Calculated properties

Calculations on CaFe6Ge6 [P6/mmm] with HSE06 hybrid DFT (remark: doubtful: the run may have ended in a false, metastable or unconverged electronic or spin state) yield a DOS within ~0.4 eV of E<sub>F</sub> of 0.223 states/eV per atom and a maximum site-projected spin moment of 2.812 μB.

Calculations on SnNiPd [P2<sub>1</sub>/m] with r2SCAN meta-GGA yield a DOS within ~0.4 eV of E<sub>F</sub> of 0.384 states/eV per atom.

Calculations on Sb substituting for Ge in Ta2V2GeSi [P4mm] (1 in 4) with GGA-PBEsol yield a DOS within ~0.4 eV of E<sub>F</sub> of 0.620 states/eV per atom.

Calculations on Li<sub>Ag</sub> in AgMgCa<sub>4</sub> [P4/mmm] (site fraction 1/4) with HSE06 hybrid DFT yield a DOS within ~0.4 eV of E<sub>F</sub> of 0.750 states/eV per atom.

With DFT-LDA, we obtain for H<sub>N</sub> in delta′-niobium(III) nitride (site fraction 1/18) a DOS within ~0.4 eV of E<sub>F</sub> of 0.308 states/eV per atom.

Calculations on Sc<sub>Mg</sub> (q = 0) (next to 10 Mg and 2 Sc) in ScMg<sub>7</sub> [I4/mmm] (simulation box of 72 atoms) with HSE06 hybrid DFT yield a DOS within ~0.4 eV of E<sub>F</sub> of 0.460 states/eV per atom.

With SCAN+rVV10, we obtain for Pb<sub>Ga</sub> in AlGaZr<sub>4</sub> [P4/mcc] (site fraction 1/4) a DOS within ~0.4 eV of E<sub>F</sub> of 0.991 states/eV per atom.

With optB88-vdW, we obtain for Co<sub>5</sub>Mo<sub>3</sub> [Cmmm] a DOS within ~0.4 eV of E<sub>F</sub> of 1.061 states/eV per atom.